At the r2SCAN meta-GGA level, the (0001) face of bismuth sulfide in R-3c (9.3 Å thick film) shows an EA of 3.5 eV.

At the DFT (PBEsol) level, Fe3Ni in R-3m shows a near-Fermi-level density of states (DOS, window half-width ≈ 0.2 eV) of 0.997 states/eV per atom, an average v_F of 3.022 10⁵ m/s, an electron spin polarization in an energy window around E_F of -39.48 % and a highest spin moment of any atom of 2.492 μ_B.

At the r2SCAN meta-GGA level, In4AlBP4As2 in P1 shows a CBM effective mass of 0.10 mₑ.

According to DFT-LDA, the (100) face of RbAgInCl6 in C2 (6.9 Å thick film) has a near-Fermi-level density of states (DOS, window half-width ≈ 0.2 eV) of 0.614 states/eV per atom.

At the r2SCAN meta-GGA level, the (11-20) face of HgPbO3 in R-3 (5.8 Å thick film) shows a surface formation energy of 0.6 J/m^2.

At the r2SCAN meta-GGA level, a thin film exposing the (001) face of FeCo6Ni2 (~10 Å thick, indexed on the ordered crystal's axes) shows a theoretical VBM–CBM gap of 0.0 eV.

At the SevenNet-l3i5 (machine-learned potential) level, ordered CdS0.5Te0.5 in I-42d shows a volume of 31 A^3/atom.

According to r²SCAN+rVV10, the point defect Si_C in Zr2AuC in P63/mmc (substituted fraction x = 1/8) has a ΔE_sub of 2.1 eV.

At the DFT-LDA level, a two-dimensional structure of LuInI6 in C2 (1-layer slab) shows a theoretical minimum direct band gap of 1.714 eV.

At the r²SCAN+rVV10 level, a neutral Te vacancy in BeZnTe2 in P-4m2 (32-atom cell) shows a theoretical largest energy gap near the Fermi level of 2.076 eV and a theoretical energy gap between occupied and unoccupied states of 2.076 eV.

According to MACE-MPA-0 (machine-learned potential), LaB7C in P-6m2 (remark: doubtful: the cell and its end members may not have kept one structure) has a mixing energy relative to LaC8 and LaB8 in the P6/mmm structure of -74.98 meV atom⁻¹.

At the MVS level, Cu3PS4 in I-42m shows a strong optical absorption onset E_onset at 10 μm⁻¹ of 2.095 eV, an optical reflectivity at a wavelength of 589 nm of 34.39 %, an index of refraction at 589 nm of 3.763, an optical constant k at λ = 589 nm of 0.505, an index of refraction at 193 nm of 2.312 and an optical constant k at λ = 193 nm of 1.486.